First-principles data

With r²SCAN+rVV10, we obtain for the band of the rock of SiH3 bonded to Si (mixed with the rock of SiH2 bonded to two Si; 2 modes per cell) at the reacting site before the step Si2H5* → SiH* + SiH4(g) (at two bonded surface atoms (Si-Si2H5 and Si-H)) on Si(110) covered with hydrogen except at the reacting site (1.3 nm² cell) a relative weight of the specified vibration in the band of 54 %.
Calculations on the band of the rock of CH3 bonded to N (mixed with the bend of OH bonded to Si; symmetric N-C stretch of CH3 bonded to N; the 6th highest in wavenumber of 6 such; one mode per cell) at the reacting site after the step O-H* + SiMe2(NMe2)2 → O-SiMe(NMe2)2* + CH4 on amorphous SiO2 surface with 4.1 OH groups per nm² (1.5 nm² cell) with r²SCAN+rVV10 (remark: one small patch, and a learned potential made the glass; the product may have lower forms) yield a relative weight of the specified vibration in the band of 20 %.